DFT results

The reaction O-H* + MoCl5 → O-MoCl4* + HCl at a full inhibitor layer of pinacolborane (bound by HBpin + H* → BC6H12O2* + H2; 2.8 per nm²) on amorphous SiO2 with 4.1 OH per nm² (1.45 nm² cell, gas at 10 Pa) was studied in transition-state theory on r2SCAN+rVV10 (remark: not checked against measurements; one patch of a glass that a learned potential made; the reference layer relaxed to a lower form; the slab has a lower form; with estimated vibrations), where its log10(ν / s⁻¹) of the reaction out of the adsorbed state at 400 °C equals 12.2 and its lg(k/s⁻¹) for the reaction starting from the adsorbed state, 400 °C equals -3.9.
The reaction Mo(NMe2)4 → Mo(NMe2)3* + NMe2* (Mo(NMe2)4 = tetrakis(dimethylamido)molybdenum) at a full inhibitor layer of acetylacetone (enol) (bound by Hacac → C5H7O2* + ½ H2; 2.7 per nm²) on clean W(110) (1.48 nm² cell, gas at 10 Pa) was studied in transition-state theory on r2SCAN+rVV10 (remark: not checked against measurements; a structure isn't fully relaxed; from a constrained structure, not a true saddle; its electronic state is in doubt; the inhibitors move aside, over an unknown barrier; with estimated vibrations), where its log10(ν / s⁻¹) of the reaction out of the adsorbed state at 250 °C equals 8.6 and its lg(k/s⁻¹) for the reaction starting from the adsorbed state, 250 °C equals -47.0.
The reaction Hf(NMe2)4 → C8H23HfN4* + H* (by C-H scission; Hf(NMe2)4 = tetrakis(dimethylamido)hafnium) at a full inhibitor layer of butylphosphonic acid (bound by BuPO3H2 → PC4H10O3* + ½ H2; 5.7 per nm²) on clean Ru(0001) (1.57 nm² cell, gas at 10 Pa) was studied in transition-state theory on r2SCAN+rVV10 (remark: not checked against measurements; a surface atom is drawn up, over an unknown barrier; from a constrained structure, not a true saddle; its electronic state is in doubt; the reference layer relaxed to a lower form; with estimated vibrations), where its log10(ν / s⁻¹) of the reaction out of the adsorbed state at 250 °C equals 8.6 and its lg(k/s⁻¹) for the reaction starting from the adsorbed state, 250 °C equals -75.5.
Within transition-state theory on r2SCAN+rVV10, the reaction O-[C4H12NSi]* + MoOF4 → O-MoOF3* + [C4H12NSi]F at a full inhibitor layer of bis(dimethylamino)dimethylsilane (bound by SiMe2(NMe2)2 + H* → SiC4H12N* + C2H7N; 1.8 per nm²), less one molecule per cell, on a-Al$_{2}$O$_{3}$ slab with 7.2 surface OH per nm² (1.11 nm² cell, gas at 10 Pa) (remark: not checked against measurements; from a constrained structure, not a true saddle; one patch of a glass that a learned potential made; other bonds change too; the slab has a lower form; with estimated vibrations) is found to have a log10(ν / s⁻¹) of the reaction out of the adsorbed state at 400 °C of 13.2.
Within transition-state theory on r2SCAN+rVV10, the reaction O-[C3H9Si]* + HfCl4 → O-HfCl3* + [C3H9Si]Cl at a full inhibitor layer of (dimethylamino)trimethylsilane (bound by SiMe3(NMe2) + H* → SiC3H9* + C2H7N; 2.5 per nm²), less one molecule per cell, on a-HfO$_{2}$ slab with 6.7 surface OH per nm² (1.19 nm² cell, gas at 10 Pa) (remark: not checked against measurements; one patch of a glass that a learned potential made; with estimated vibrations) is found to have a log10(ν / s⁻¹) of the reaction out of the adsorbed state at 250 °C of 13.1 and a lg(k/s⁻¹) for the reaction starting from the adsorbed state, 250 °C of -9.3.
Within transition-state theory on r2SCAN+rVV10, the reaction [C2H6N]* + Mo(C6H6)2 → [C2H6N]Mo(C6H6)* + C6H6 at a full inhibitor layer of bis(dimethylamino)dimethylsilane (bound by SiMe2(NMe2)2 → SiC4H12N* + C2H6N*; 1.1 per nm²) on bare TiN(100) (1.78 nm² cell, gas at 10 Pa) (remark: not checked against measurements; from a constrained structure, not a true saddle; its electronic state is in doubt; the true top may be higher; with estimated vibrations) is found to have a log10(ν / s⁻¹) of the reaction out of the adsorbed state at 250 °C of 12.7 and a lg(k/s⁻¹) for the reaction starting from the adsorbed state, 250 °C of -6.5.
Within transition-state theory on r2SCAN+rVV10, the reaction MoO2Cl2 → MoO2Cl* + Cl* at a full inhibitor layer of (dimethylamino)trimethylsilane (bound by SiMe3(NMe2) → SiC5H14N* + ½ H2; 2.0 per nm²) on bare Co(0001) (1.47 nm² cell, gas at 10 Pa) (remark: not checked against measurements; from a constrained structure, not a true saddle; with estimated vibrations) is found to have a log10(ν / s⁻¹) of the reaction out of the adsorbed state at 400 °C of 13.2 and a lg(k/s⁻¹) for the reaction starting from the adsorbed state, 400 °C of 12.7.
The reaction [C8H20NSi]* + HfCl4 → Cl* + [C8H20NSi]HfCl3* at a full inhibitor layer of butyl(dimethylamino)dimethylsilane (bound by SiMe2(nBu)(NMe2) → SiC8H20N* + ½ H2; 1.3 per nm²) on clean Cu(111) (1.48 nm² cell, gas at 10 Pa) was studied in transition-state theory on r2SCAN+rVV10 (remark: not checked against measurements; with estimated vibrations), where its log10(ν / s⁻¹) of the reaction out of the adsorbed state at 250 °C equals 13.6 and its lg(k/s⁻¹) for the reaction starting from the adsorbed state, 250 °C equals 2.6.